Relaxed structures from a DFT study of a neutral O atom on As's site in clean GaAs(111)B-2×2

They can include metastable forms and reference structures, such as a clean host or a free molecule. Learned potentials proposed many of the starting structures, and made any amorphous part.

A slab (As71Ga60H18O, net moment 1 μB), relaxed in r2SCAN+rVV10 with the first 45 atoms held:
150
Lattice="13.834 0 0 6.917 11.9806 0 0 0 32.5" pbc="T T F"
H 12.394 0.087 6
H 0.795 1.204 6
H 7.562 2.704 6
H 5.477 4.08 6
H 7.712 5.197 6
H 14.479 6.697 6
H 12.394 8.073 6
H 14.628 9.191 6
H 7.562 10.691 6
As 0 0 6.51
As 6.917 3.994 6.51
As 13.834 7.987 6.51
H 6.917 0 7.4
H 3.458 1.997 7.4
H 10.375 1.997 7.4
H 13.834 3.994 7.4
H 3.459 5.99 7.4
H 10.376 5.99 7.4
H 6.917 7.987 7.4
H 10.376 9.984 7.4
H 17.293 9.984 7.4
Ga 0 0 8.97
Ga 6.917 0 8.97
Ga 3.458 1.997 8.97
Ga 10.375 1.997 8.97
Ga 6.917 3.994 8.97
Ga 13.834 3.994 8.97
Ga 3.459 5.99 8.97
Ga 10.376 5.99 8.97
Ga 6.917 7.987 8.97
Ga 13.834 7.987 8.97
Ga 10.376 9.984 8.97
Ga 17.293 9.984 8.97
As 2.306 0 9.785
As 9.223 0 9.785
As 5.764 1.997 9.785
As 12.681 1.997 9.785
As 2.306 3.994 9.785
As 9.223 3.994 9.785
As 5.764 5.99 9.785
As 12.681 5.99 9.785
As 9.223 7.987 9.785
As 16.14 7.987 9.785
As 5.764 9.984 9.785
As 12.681 9.984 9.785
Ga 9.211 0.005 12.211
Ga 5.775 2.019 12.217
Ga 12.703 1.988 12.232
Ga 2.321 3.994 12.222
Ga 9.198 3.994 12.225
Ga 5.775 5.97 12.218
Ga 12.703 6.001 12.232
Ga 9.211 7.983 12.211
Ga 16.116 7.993 12.245
Ga 5.773 9.996 12.232
Ga 12.69 9.972 12.232
Ga 9.199 11.975 12.245
As 4.613 0.004 13.02
As 11.517 0.007 13.01
As 11.531 3.994 13.015
As 4.613 7.984 13.019
As 11.517 7.98 13.01
As 1.167 2.007 13.068
As 8.058 2.007 13.052
As 4.64 3.994 13.055
As 8.058 5.98 13.052
As 15.001 5.98 13.068
As 8.064 9.965 13.069
As 14.982 10.002 13.068
Ga 11.48 0.044 15.431
Ga 11.48 7.944 15.431
Ga 1.215 2.021 15.516
Ga 7.921 2.263 15.484
Ga 4.965 3.994 15.486
Ga 11.549 3.994 15.484
Ga 7.921 5.725 15.484
Ga 15.05 5.967 15.516
Ga 18.444 7.99 15.49
Ga 8.04 9.905 15.517
Ga 14.957 10.063 15.517
Ga 11.528 11.979 15.491
O 6.957 3.994 15.732
As 10.29 2.044 16.259
As 3.585 2.071 16.284
As 3.586 5.916 16.285
As 10.291 5.944 16.259
As 13.803 7.99 16.264
As 10.375 9.952 16.272
As 17.292 10.016 16.272
As 20.719 11.978 16.265
As 6.9 0.135 16.355
As 13.847 3.994 16.356
As 6.899 7.852 16.355
Ga 13.742 -0.001 18.703
Ga 3.479 2.039 18.727
Ga 10.356 1.971 18.702
Ga 6.742 3.994 18.665
Ga 3.479 5.949 18.727
Ga 10.357 6.017 18.702
Ga 13.742 7.989 18.703
Ga 10.375 9.934 18.713
Ga 17.292 10.035 18.713
Ga 6.88 0.023 18.828
Ga 13.814 3.994 18.825
Ga 6.879 7.964 18.828
As 2.272 0.001 19.297
As 9.128 3.994 19.272
As 16.106 7.987 19.297
As 9.205 0.008 19.622
As 12.635 1.989 19.613
As 16.134 3.993 19.633
As 12.635 5.998 19.612
As 9.205 7.979 19.622
As 12.647 9.979 19.621
As 19.565 9.988 19.621
As 5.724 2.005 19.685
As 5.724 5.982 19.687
Ga 9.145 3.995 21.648
Ga 2.273 0.003 21.667
Ga 16.107 7.987 21.667
Ga 9.374 0.004 22.109
Ga 12.547 1.838 22.097
Ga 2.458 3.994 22.122
Ga 12.548 6.149 22.097
Ga 9.374 7.984 22.109
Ga 12.55 9.826 22.107
Ga 19.468 10.142 22.107
Ga 5.631 2.155 22.169
Ga 5.63 5.832 22.17
As 11.389 3.994 22.634
As 1.155 1.921 22.67
As 8.077 2.07 22.692
As 8.076 5.918 22.693
As 14.99 6.067 22.669
As 18.314 7.995 22.7
As 14.991 9.912 22.662
As 8.074 10.057 22.661
As 11.397 11.972 22.7
As 11.496 0.002 23.279
As 4.562 3.993 23.329
As 11.496 7.984 23.279
As 1.528 1.231 24.989
As 8.508 2.752 25.003
As 10.656 3.994 24.966
As 8.508 5.236 25.003
As 15.362 6.757 24.989
As 17.504 8.015 25.012
As 15.347 9.24 24.985
As 8.431 10.728 24.985
As 10.587 11.954 25.012

A slab (As71Ga60H18O), relaxed in r2SCAN+rVV10 with the first 45 atoms held:
150
Lattice="13.834 0 0 6.917 11.9806 0 0 0 32.5" pbc="T T F"
H 12.394 0.087 6
H 0.795 1.204 6
H 7.562 2.704 6
H 5.477 4.08 6
H 7.712 5.197 6
H 14.479 6.697 6
H 12.394 8.073 6
H 14.628 9.191 6
H 7.562 10.691 6
As 0 0 6.51
As 6.917 3.994 6.51
As 13.834 7.987 6.51
H 6.917 0 7.4
H 3.458 1.997 7.4
H 10.375 1.997 7.4
H 13.834 3.994 7.4
H 3.459 5.99 7.4
H 10.376 5.99 7.4
H 6.917 7.987 7.4
H 10.376 9.984 7.4
H 17.293 9.984 7.4
Ga 0 0 8.97
Ga 6.917 0 8.97
Ga 3.458 1.997 8.97
Ga 10.375 1.997 8.97
Ga 6.917 3.994 8.97
Ga 13.834 3.994 8.97
Ga 3.459 5.99 8.97
Ga 10.376 5.99 8.97
Ga 6.917 7.987 8.97
Ga 13.834 7.987 8.97
Ga 10.376 9.984 8.97
Ga 17.293 9.984 8.97
As 2.306 0 9.785
As 9.223 0 9.785
As 5.764 1.997 9.785
As 12.681 1.997 9.785
As 2.306 3.994 9.785
As 9.223 3.994 9.785
As 5.764 5.99 9.785
As 12.681 5.99 9.785
As 9.223 7.987 9.785
As 16.14 7.987 9.785
As 5.764 9.984 9.785
As 12.681 9.984 9.785
Ga 9.218 0.008 12.201
Ga 5.775 2.013 12.227
Ga 12.693 1.984 12.227
Ga 2.301 3.988 12.202
Ga 5.788 5.984 12.223
Ga 12.704 6.013 12.227
Ga 9.205 7.988 12.198
Ga 5.787 9.993 12.223
Ga 12.705 9.964 12.227
Ga 9.186 4.02 12.26
Ga 16.146 7.987 12.259
Ga 9.187 11.956 12.261
As 4.606 3.998 13.002
As 11.528 4.004 13.003
As 11.518 7.988 13.002
As 11.53 11.972 13.005
As 18.44 11.979 13.001
As 1.152 1.996 13.057
As 8.07 1.998 13.055
As 8.052 6.039 13.115
As 15.001 5.981 13.057
As 4.663 7.988 13.064
As 8.05 9.934 13.117
As 15.003 9.993 13.056
Ga 11.527 0.006 15.419
Ga 4.612 3.993 15.42
Ga 11.534 7.989 15.42
Ga 1.143 1.954 15.499
Ga 8.06 2.038 15.497
Ga 11.504 4.025 15.463
Ga 15.027 5.997 15.499
Ga 15.033 9.974 15.498
Ga 11.508 11.952 15.465
Ga 7.93 6.237 15.592
Ga 4.899 7.992 15.559
Ga 7.927 9.742 15.592
As 6.92 0.004 16.324
As 3.472 2.009 16.254
As 10.388 1.99 16.255
As 13.827 3.992 16.324
As 6.891 4.078 16.261
As 3.548 6.013 16.252
As 10.322 6.054 16.252
O 6.922 7.992 16.301
As 13.819 7.989 16.264
As 10.323 9.924 16.252
As 17.384 9.969 16.256
As 6.886 11.9 16.265
Ga 6.924 7.99 18.477
Ga 13.771 0.002 18.693
Ga 3.491 2.043 18.691
Ga 10.409 1.955 18.692
Ga 6.856 3.995 18.688
Ga 3.497 5.939 18.682
Ga 10.414 6.044 18.682
Ga 13.782 7.99 18.698
Ga 10.415 9.933 18.682
Ga 17.331 10.04 18.686
Ga 6.918 0.003 18.788
Ga 13.834 3.997 18.787
As 9.225 3.998 19.278
As 16.147 7.989 19.276
As 9.225 11.979 19.277
As 5.79 6.028 19.518
As 9.192 7.988 19.514
As 5.789 9.949 19.523
As 9.237 0.002 19.6
As 5.763 2.008 19.607
As 12.68 1.991 19.61
As 2.32 3.996 19.597
As 12.679 6.001 19.608
As 12.68 9.979 19.608
Ga 2.315 0.011 21.639
Ga 9.232 3.988 21.64
Ga 16.135 7.99 21.638
Ga 5.694 5.866 22.026
Ga 9.377 7.99 22.023
Ga 19.528 10.115 22.03
Ga 12.598 1.838 22.089
Ga 5.681 2.163 22.087
Ga 2.494 4.003 22.079
Ga 12.587 6.15 22.087
Ga 12.587 9.83 22.087
Ga 16.328 11.978 22.082
As 8.118 5.917 22.622
As 18.361 7.99 22.624
As 8.119 10.063 22.624
As 4.529 0.008 22.654
As 1.205 1.927 22.652
As 8.121 2.072 22.654
As 11.445 3.992 22.656
As 15.03 6.07 22.651
As 15.03 9.91 22.651
As 4.633 4.031 23.212
As 11.493 7.99 23.216
As 18.467 11.95 23.215
As 8.499 5.257 24.949
As 17.598 7.99 24.949
As 1.585 1.228 24.967
As 8.499 2.773 24.969
As 10.649 4.014 24.97
As 15.446 6.749 24.966
As 15.447 9.232 24.966
As 8.501 10.724 24.95
As 10.652 11.966 24.969

A slab (As71Ga60H18O, net moment 1 μB), relaxed in r2SCAN+rVV10 with the first 45 atoms held:
150
Lattice="13.834 0 0 6.917 11.9806 0 0 0 32.5" pbc="T T F"
H 12.394 0.087 6
H 0.795 1.204 6
H 7.562 2.704 6
H 5.477 4.08 6
H 7.712 5.197 6
H 14.479 6.697 6
H 12.394 8.073 6
H 14.628 9.191 6
H 7.562 10.691 6
As 0 0 6.51
As 6.917 3.994 6.51
As 13.834 7.987 6.51
H 6.917 0 7.4
H 3.458 1.997 7.4
H 10.375 1.997 7.4
H 13.834 3.994 7.4
H 3.459 5.99 7.4
H 10.376 5.99 7.4
H 6.917 7.987 7.4
H 10.376 9.984 7.4
H 17.293 9.984 7.4
Ga 0 0 8.97
Ga 6.917 0 8.97
Ga 3.458 1.997 8.97
Ga 10.375 1.997 8.97
Ga 6.917 3.994 8.97
Ga 13.834 3.994 8.97
Ga 3.459 5.99 8.97
Ga 10.376 5.99 8.97
Ga 6.917 7.987 8.97
Ga 13.834 7.987 8.97
Ga 10.376 9.984 8.97
Ga 17.293 9.984 8.97
As 2.306 0 9.785
As 9.223 0 9.785
As 5.764 1.997 9.785
As 12.681 1.997 9.785
As 2.306 3.994 9.785
As 9.223 3.994 9.785
As 5.764 5.99 9.785
As 12.681 5.99 9.785
As 9.223 7.987 9.785
As 16.14 7.987 9.785
As 5.764 9.984 9.785
As 12.681 9.984 9.785
Ga 9.217 0.006 12.208
Ga 5.775 2.011 12.234
Ga 12.692 1.984 12.234
Ga 16.134 3.988 12.208
Ga 5.781 5.973 12.214
Ga 12.703 6.011 12.234
Ga 9.216 7.987 12.191
Ga 5.781 10.002 12.214
Ga 12.703 9.964 12.234
Ga 9.196 3.999 12.251
Ga 16.123 7.987 12.25
Ga 9.196 11.976 12.251
As 11.521 0 13.018
As 4.604 3.994 13.018
As 11.529 4.004 13.022
As 4.64 7.987 13.002
As 11.52 7.987 13.019
As 11.529 11.97 13.022
As 8.067 1.995 13.073
As 14.984 1.998 13.073
As 8.062 6.019 13.057
As 15.001 5.98 13.072
As 8.062 9.955 13.056
As 15.001 9.994 13.072
Ga 11.525 0.008 15.443
Ga 4.608 3.987 15.444
Ga 11.537 7.988 15.444
Ga 1.131 1.934 15.523
Ga 8.048 2.06 15.523
Ga 11.486 4.046 15.49
Ga 15.053 6.002 15.523
Ga 7.904 6.273 15.49
Ga 4.933 7.987 15.452
Ga 7.904 9.702 15.49
Ga 15.054 9.972 15.523
Ga 11.487 11.929 15.49
O 6.908 7.987 15.705
As 6.914 0 16.349
As 3.466 1.999 16.281
As 10.383 1.995 16.282
As 13.83 3.994 16.349
As 6.883 4.125 16.29
As 3.593 6.03 16.279
As 10.28 6.083 16.281
As 13.827 7.987 16.291
As 10.28 9.892 16.281
As 17.428 9.944 16.279
As 6.883 11.849 16.29
Ga 3.489 2.036 18.724
Ga 10.406 1.958 18.724
Ga 6.852 4.02 18.734
Ga 3.523 5.95 18.727
Ga 10.393 6.059 18.728
Ga 13.788 7.987 18.73
Ga 10.393 9.915 18.728
Ga 17.357 10.025 18.727
Ga 20.686 11.954 18.734
Ga 6.918 0 18.821
Ga 13.835 3.994 18.821
Ga 6.928 7.987 18.827
As 9.221 4.003 19.317
As 16.154 7.987 19.316
As 9.221 11.971 19.316
As 5.765 2.012 19.632
As 12.682 1.981 19.632
As 2.327 3.999 19.621
As 12.673 6 19.633
As 12.673 9.973 19.633
As 16.161 11.975 19.621
As 5.769 5.991 19.688
As 9.235 7.987 19.687
As 5.77 9.982 19.688
Ga 9.222 4.004 21.684
Ga 16.155 7.988 21.683
Ga 9.222 11.973 21.684
Ga 9.413 0.002 22.113
Ga 12.59 1.837 22.12
Ga 5.674 2.156 22.12
Ga 2.496 3.993 22.113
Ga 12.594 6.152 22.121
Ga 12.593 9.822 22.122
Ga 5.671 5.823 22.174
Ga 9.424 7.988 22.175
Ga 19.506 10.151 22.174
As 4.528 -0.001 22.681
As 1.2 1.923 22.677
As 8.117 2.072 22.677
As 11.445 3.994 22.681
As 8.119 5.914 22.72
As 15.036 6.065 22.677
As 18.36 7.987 22.72
As 15.035 9.91 22.678
As 8.12 10.061 22.719
As 11.518 0.022 23.316
As 4.601 3.97 23.316
As 11.56 7.986 23.321
As 3.757 0.026 25.003
As 1.607 1.269 25
As 8.523 2.725 25
As 10.674 3.968 25.003
As 8.523 5.208 25.028
As 15.398 6.745 24.999
As 17.548 7.987 25.028
As 15.398 9.229 24.999
As 8.524 10.767 25.027
